{"compound": "double perovskite NbScSr2O6", "space_group": "P2_1/c", "method": "r²SCAN", "K0 [GPa]": 162}
{"compound": "pseudowollastonite-type BaGeO3", "space_group": "C2/c", "method": "Meep, on r2SCAN with the gap of HSE06", "polarization extinction ratio (PER) of the wire grid at 193 nm [dB]": 3.9, "transmission of the wire grid at 193 nm [%]": 76}
{"compound": "Ti2CN", "space_group": "Imma", "system": "wavelength: 633, thickness: 10", "method": "PBEsol", "mean absorption cross section per unit volume of a small sphere in water at wavelengths from 400 to 700 nm [μm² per μm³]": 12.7, "mean absorption cross section per unit volume of a small sphere in water at wavelengths from 700 to 1350 nm [μm² per μm³]": 12.6, "imaginary part of the interband dielectric function averaged over 800–2500 nm": 10.4}
{"compound": "CsH2PO2", "space_group": "Pnma", "method": "r²SCAN", "K0 [GPa]": 12}
{"compound": "SrMo5O8", "space_group": "P21/c", "system": "gap: HSE06, wavelength: 633, pitch: 285, height: 316", "method": "an index that was given by hand", "remark": "with an index that was given by hand", "metalens zone efficiency at 633 nm [%]": 25.9, "thin-film refractive index (n) at λ = 633 nm": 3.81, "k_film(633 nm)": 0.20}
{"compound": "Zr3SnO8", "space_group": "P-43m", "method": "an optimally tuned hybrid (PBE-based)", "tuned short-range Hartree–Fock exchange fraction [%]": 23.1, "Wannier function spread (tuning orbital) [Å²]": 1.61}
{"compound": "LaSb3O9", "space_group": "Cmcm", "method": "r²SCAN", "calculated density [g/cm3]": 6.25, "decomposition energy (negative if stable) [meV atom⁻¹]": -60, "energy of cohesion [eV per atom]": 4.87}
{"compound": "Y2CTe", "space_group": "P63/mmc", "method": "HSE06", "phonon mean free path at 50% cumulative lattice thermal conductivity at 300 K (BTE, HSE06) [nm]": 16.0, "τ_4ph⁻¹/τ_tot⁻¹ for heat-carrying phonons at T = 300 K (HSE06, Boltzmann equation) [%]": 6.7, "relative increase in HSE06 κph at T = 300 K with all elements monoisotopic [%]": 1.8}
{"compound": "Ta3Ni7", "space_group": "C2/m", "method": "r2SCAN+rVV10", "K0 [GPa]": 243}
{"compound": "chalcopyrite AgAlSe2", "space_group": "I-42d", "method": "DD-r2SCANH with spin-orbit coupling", "computed energy gap [eV]": 2.75, "experiment": "band gap 2.55 eV (chalcopyrite)"}
{"compound": "GaMo5C2", "space_group": "Immm", "method": "r²SCAN", "TDDFT absorption depth at 30.4 nm [nm]": 8.4, "TDDFT absorption depth at 58.4 nm [nm]": 6.6, "TDDFT reflectance at 30.4 nm [%]": 2.02, "TDDFT reflectance at 58.4 nm [%]": 27.5}
{"compound": "LiSr2InB4O10", "space_group": "P21/c", "method": "r2SCANh", "static relative permittivity": 9.1}